First-principles data

Within r2SCAN, Y3CuGeS7 in P63 (at 600 K) is found to have an a-axis lattice thermal conductivity of 1.1 W/m·K, a lattice thermal conductivity along the b axis of 1.1 W/m·K and a c-axis lattice thermal conductivity of 1.2 W/m·K.